Computed values

- gaseous TeMePh, name: methyl(phenyl)tellurium: G0W0@ωB97X-D3(BJ)//ωB97X-D3(BJ) (remark: not checked against measurements) electron binding energy of occupied level 8, numbered downward from the highest with degenerate levels taken together 13.4 eV, electron binding energy of occupied level 9, numbered downward from the highest with degenerate levels taken together 14.4 eV, electron binding energy of occupied level 10, numbered downward from the highest with degenerate levels taken together 14.7 eV, electron binding energy of occupied level 11, numbered downward from the highest with degenerate levels taken together 14.8 eV, electron binding energy of occupied level 12, numbered downward from the highest with degenerate levels taken together 15.1 eV, electron binding energy of occupied level 13, numbered downward from the highest with degenerate levels taken together 15.4 eV
- gaseous InCl2(OSiMe3), name: dichloro(trimethylsiloxo)indium: G0W0@ωB97X-D3(BJ)//ωB97X-D3(BJ) (remark: not checked against measurements) electron binding energy of occupied level 8, numbered downward from the highest with degenerate levels taken together 14.1 eV, electron binding energy of occupied level 9, numbered downward from the highest with degenerate levels taken together 14.6 eV, electron binding energy of occupied level 10, numbered downward from the highest with degenerate levels taken together 15.0 eV, electron binding energy of occupied level 11, numbered downward from the highest with degenerate levels taken together 16.5 eV, electron binding energy of occupied level 12, numbered downward from the highest with degenerate levels taken together 22.2 eV, electron binding energy of occupied level 13, numbered downward from the highest with degenerate levels taken together 23.0 eV
- gaseous AlCl2(StBu), name: (tert-butanethiolato)dichloroaluminium: G0W0@ωB97X-D3(BJ)//ωB97X-D3(BJ) (remark: not checked against measurements) electron binding energy of occupied level 8, numbered downward from the highest with degenerate levels taken together 12.8 eV, electron binding energy of occupied level 9, numbered downward from the highest with degenerate levels taken together 13.5 eV, electron binding energy of occupied level 10, numbered downward from the highest with degenerate levels taken together 13.6 eV, electron binding energy of occupied level 11, numbered downward from the highest with degenerate levels taken together 14.3 eV, electron binding energy of occupied level 12, numbered downward from the highest with degenerate levels taken together 15.0 eV, electron binding energy of occupied level 13, numbered downward from the highest with degenerate levels taken together 15.7 eV
- gaseous Sb(SiMe3)Cl2, name: dichloro(trimethylsilyl)antimony: G0W0@ωB97X-D3(BJ)//ωB97X-D3(BJ) (remark: not checked against measurements) electron binding energy of occupied level 8, numbered downward from the highest with degenerate levels taken together 13.2 eV, electron binding energy of occupied level 9, numbered downward from the highest with degenerate levels taken together 14.0 eV, electron binding energy of occupied level 10, numbered downward from the highest with degenerate levels taken together 14.3 eV, electron binding energy of occupied level 11, numbered downward from the highest with degenerate levels taken together 14.8 eV, electron binding energy of occupied level 12, numbered downward from the highest with degenerate levels taken together 15.7 eV, electron binding energy of occupied level 13, numbered downward from the highest with degenerate levels taken together 17.9 eV
- gaseous AlCl2(dmae), name: dichloro(2-dimethylaminoethoxo)aluminium: G0W0@ωB97X-D3(BJ)//ωB97X-D3(BJ) (remark: not checked against measurements) electron binding energy of occupied level 8, numbered downward from the highest with degenerate levels taken together 13.7 eV, electron binding energy of occupied level 9, numbered downward from the highest with degenerate levels taken together 13.8 eV, electron binding energy of occupied level 10, numbered downward from the highest with degenerate levels taken together 14.0 eV, electron binding energy of occupied level 11, numbered downward from the highest with degenerate levels taken together 14.5 eV, electron binding energy of occupied level 12, numbered downward from the highest with degenerate levels taken together 15.2 eV, electron binding energy of occupied level 13, numbered downward from the highest with degenerate levels taken together 15.4 eV
- gaseous InCl3, name: indium trichloride: G0W0@ωB97X-D3(BJ)//ωB97X-D3(BJ) (remark: not checked against measurements) electron binding energy of occupied level 8, numbered downward from the highest with degenerate levels taken together 26.7 eV, electron binding energy of occupied level 9, numbered downward from the highest with degenerate levels taken together 26.9 eV
- gaseous SnMe3(vinyl), name: trimethyl(vinyl)tin: G0W0@ωB97X-D3(BJ)//ωB97X-D3(BJ) (remark: not checked against measurements) electron binding energy of occupied level 8, numbered downward from the highest with degenerate levels taken together 15.8 eV, electron binding energy of occupied level 9, numbered downward from the highest with degenerate levels taken together 18.7 eV, electron binding energy of occupied level 10, numbered downward from the highest with degenerate levels taken together 21.8 eV, electron binding energy of occupied level 11, numbered downward from the highest with degenerate levels taken together 22.3 eV, electron binding energy of occupied level 12, numbered downward from the highest with degenerate levels taken together 23.8 eV
- gaseous InCl2(OtBu), name: (tert-butoxo)dichloroindium: G0W0@ωB97X-D3(BJ)//ωB97X-D3(BJ) (remark: not checked against measurements) electron binding energy of occupied level 8, numbered downward from the highest with degenerate levels taken together 13.5 eV, electron binding energy of occupied level 9, numbered downward from the highest with degenerate levels taken together 14.3 eV, electron binding energy of occupied level 10, numbered downward from the highest with degenerate levels taken together 14.8 eV, electron binding energy of occupied level 11, numbered downward from the highest with degenerate levels taken together 15.8 eV, electron binding energy of occupied level 12, numbered downward from the highest with degenerate levels taken together 16.2 eV, electron binding energy of occupied level 13, numbered downward from the highest with degenerate levels taken together 18.6 eV
- gaseous SnCl2(NMe3), name: dichloro(trimethylamine)tin: G0W0@ωB97X-D3(BJ)//ωB97X-D3(BJ) (remark: not checked against measurements) electron binding energy of occupied level 8, numbered downward from the highest with degenerate levels taken together 14.0 eV, electron binding energy of occupied level 9, numbered downward from the highest with degenerate levels taken together 14.3 eV, electron binding energy of occupied level 10, numbered downward from the highest with degenerate levels taken together 14.8 eV, electron binding energy of occupied level 11, numbered downward from the highest with degenerate levels taken together 15.2 eV, electron binding energy of occupied level 12, numbered downward from the highest with degenerate levels taken together 17.1 eV, electron binding energy of occupied level 13, numbered downward from the highest with degenerate levels taken together 17.7 eV
- gaseous InH2(OiPr), name: dihydrido(isopropoxo)indium: G0W0@ωB97X-D3(BJ)//ωB97X-D3(BJ) (remark: not checked against measurements) electron binding energy of occupied level 8, numbered downward from the highest with degenerate levels taken together 14.1 eV, electron binding energy of occupied level 9, numbered downward from the highest with degenerate levels taken together 14.5 eV, electron binding energy of occupied level 10, numbered downward from the highest with degenerate levels taken together 15.1 eV, electron binding energy of occupied level 11, numbered downward from the highest with degenerate levels taken together 16.3 eV, electron binding energy of occupied level 12, numbered downward from the highest with degenerate levels taken together 18.8 eV, electron binding energy of occupied level 13, numbered downward from the highest with degenerate levels taken together 22.2 eV
- gaseous InMe(NH2)2, name: diamido(methyl)indium: G0W0@ωB97X-D3(BJ)//ωB97X-D3(BJ) (remark: not checked against measurements) electron binding energy of occupied level 8, numbered downward from the highest with degenerate levels taken together 21.8 eV, electron binding energy of occupied level 9, numbered downward from the highest with degenerate levels taken together 23.5 eV, electron binding energy of occupied level 10, numbered downward from the highest with degenerate levels taken together 24.0 eV, electron binding energy of occupied level 11, numbered downward from the highest with degenerate levels taken together 24.1 eV, electron binding energy of occupied level 12, numbered downward from the highest with degenerate levels taken together 25.8 eV
- gaseous Zn(CH2Ph)Cl, name: (benzyl)chlorozinc: G0W0@ωB97X-D3(BJ)//ωB97X-D3(BJ) (remark: not checked against measurements) electron binding energy of occupied level 8, numbered downward from the highest with degenerate levels taken together 13.6 eV, electron binding energy of occupied level 9, numbered downward from the highest with degenerate levels taken together 14.1 eV, electron binding energy of occupied level 10, numbered downward from the highest with degenerate levels taken together 14.5 eV, electron binding energy of occupied level 11, numbered downward from the highest with degenerate levels taken together 15.6 eV, electron binding energy of occupied level 12, numbered downward from the highest with degenerate levels taken together 17.0 eV, electron binding energy of occupied level 13, numbered downward from the highest with degenerate levels taken together 17.6 eV
- gaseous SiCl(NH2), name: amidochlorosilicon: G0W0@ωB97X-D3(BJ)//ωB97X-D3(BJ) (remark: not checked against measurements) electron binding energy of occupied level 8, numbered downward from the highest with degenerate levels taken together 24.8 eV, electron binding energy of occupied level 9, numbered downward from the highest with degenerate levels taken together 27.5 eV
- gaseous Al(dmae), name: (2-dimethylaminoethoxo)aluminium: G0W0@ωB97X-D3(BJ)//ωB97X-D3(BJ) (remark: not checked against measurements) electron binding energy of occupied level 8, numbered downward from the highest with degenerate levels taken together 14.7 eV, electron binding energy of occupied level 9, numbered downward from the highest with degenerate levels taken together 14.8 eV, electron binding energy of occupied level 10, numbered downward from the highest with degenerate levels taken together 15.6 eV, electron binding energy of occupied level 11, numbered downward from the highest with degenerate levels taken together 16.6 eV, electron binding energy of occupied level 12, numbered downward from the highest with degenerate levels taken together 17.2 eV, electron binding energy of occupied level 13, numbered downward from the highest with degenerate levels taken together 19.7 eV
- gaseous InMe(PH3), name: methyl(phosphine)indium: G0W0@ωB97X-D3(BJ)//ωB97X-D3(BJ) (remark: not checked against measurements) electron binding energy of occupied level 8, numbered downward from the highest with degenerate levels taken together 23.5 eV
- gaseous InCl3(NH3), name: amminetrichloroindium: G0W0@ωB97X-D3(BJ)//ωB97X-D3(BJ) (remark: not checked against measurements) electron binding energy of occupied level 8, numbered downward from the highest with degenerate levels taken together 23.8 eV, electron binding energy of occupied level 9, numbered downward from the highest with degenerate levels taken together 24.4 eV, electron binding energy of occupied level 10, numbered downward from the highest with degenerate levels taken together 25.5 eV, electron binding energy of occupied level 11, numbered downward from the highest with degenerate levels taken together 25.7 eV, electron binding energy of occupied level 12, numbered downward from the highest with degenerate levels taken together 25.9 eV, electron binding energy of occupied level 13, numbered downward from the highest with degenerate levels taken together 30.4 eV
- gaseous Ge(O)Me2, name: dimethyloxogermanium: G0W0@ωB97X-D3(BJ)//ωB97X-D3(BJ) (remark: not checked against measurements) electron binding energy of occupied level 8, numbered downward from the highest with degenerate levels taken together 23.1 eV, electron binding energy of occupied level 9, numbered downward from the highest with degenerate levels taken together 23.6 eV, electron binding energy of occupied level 10, numbered downward from the highest with degenerate levels taken together 27.2 eV